{"formula": "Al4BAs5", "sg": "R3m, no. 160", "xc": "GGA-PBEsol", "lowest optical phonon at the zone centre (negative if imaginary) [cm⁻¹]": 49.32}
{"formula": "CuIn4AlTe8 (copper indium aluminum telluride)", "sg": "P-42m, no. 111", "xc": "r²SCAN", "lowest optical phonon at the zone centre (negative if imaginary) [cm⁻¹]": 36.37}
{"formula": "rutile GeO2", "case": "[001]–[110] shear strain: +6.75%", "xc": "r²SCAN", "lowest optical phonon at the zone centre (negative if imaginary) [cm⁻¹]": 163.0}
{"formula": "Sc-Au-Ag compound ScAuAg", "sg": "I4mm, no. 107", "case": "uniaxial [110] strain of -1%", "xc": "r²SCAN", "lowest optical phonon at the zone centre (negative if imaginary) [cm⁻¹]": 107.8}
{"formula": "FrAuSe (francium gold selenide)", "sg": "Cmcm, no. 63", "xc": "r²SCAN", "lowest optical phonon at the zone centre (negative if imaginary) [cm⁻¹]": 18.99, "mean electronic relative permittivity": 4.380, "long-wavelength refractive index (mean over directions)": 2.093}
{"formula": "NaHgBiF6 (sodium mercury bismuth fluoride)", "sg": "P3, no. 143", "xc": "SevenNet-l3i5 (machine-learned potential)", "lowest optical phonon at the zone centre (negative if imaginary) [cm⁻¹]": 43.88}
{"formula": "MgHg6Se5Te2", "sg": "R3m", "case": "-2.4% biaxial strain in the (0001) plane", "xc": "GGA-PBEsol", "lowest optical phonon at the zone centre (negative if imaginary) [cm⁻¹]": 12.95}
{"formula": "CsMgAgS2 (cesium magnesium silver sulfide)", "sg": "Cmme, no. 67", "case": "(010) in-plane biaxial strain of +3%", "xc": "GGA-PBEsol", "lowest optical phonon at the zone centre (negative if imaginary) [cm⁻¹]": 24.98}
{"formula": "Ni-Ru compound NiRu3", "sg": "C2/m, no. 12", "xc": "GGA-PBEsol", "lowest optical phonon at the zone centre (negative if imaginary) [cm⁻¹]": 111.7}
{"formula": "BaPbSe2 (barium lead selenide)", "sg": "R-3m, no. 166", "xc": "r²SCAN", "lowest optical phonon at the zone centre (negative if imaginary) [cm⁻¹]": 38.47}
{"formula": "Mg-Ti-Pd-In compound MgTiPdIn", "sg": "P4mm, no. 99", "xc": "PET-OMat-S (machine-learned potential)", "lowest optical phonon at the zone centre (negative if imaginary) [cm⁻¹]": 78.36}
{"formula": "Al3B2P3As2", "sg": "R3m, no. 160", "case": "(0001) in-plane biaxial strain of +0.75%", "xc": "r²SCAN", "lowest optical phonon at the zone centre (negative if imaginary) [cm⁻¹]": 70.61}
{"formula": "TlSnF3 (thallium tin fluoride)", "sg": "R-3, no. 148", "xc": "r2SCAN+rVV10", "lowest optical phonon at the zone centre (negative if imaginary) [cm⁻¹]": 47.36}
{"formula": "cubic perovskite SrSiO3", "experiment": "SrSiO3 (monoclinic): refractive index = 1.637 (at 589 nm, larger of two listed indices)", "xc": "GGA-PBEsol", "lowest optical phonon at the zone centre (negative if imaginary) [cm⁻¹]": 243.2, "mean electronic relative permittivity": 3.979, "long-wavelength refractive index (mean over directions)": 1.995, "birefringence (extraordinary less ordinary index)": 0.000}
{"formula": "Mn4Pt4BiSb3 (manganese platinum bismuth antimonide)", "sg": "P-43m, no. 215", "xc": "PET-OMat-S (machine-learned potential)", "lowest optical phonon at the zone centre (negative if imaginary) [cm⁻¹]": 72.19}
{"formula": "Sc3CoIn2", "sg": "P4/mmm", "case": "-2.4% biaxial strain in the (110) plane", "xc": "PET-OMat-S (machine-learned potential)", "lowest optical phonon at the zone centre (negative if imaginary) [cm⁻¹]": 71.83}